r2SCAN+rVV10 run on Ac2Ni2Hg [Cmmm], along: 0 1 0 finished: theoretical tensile strength = 7.9 GPa, critical tensile strain εc at peak stress = 28 %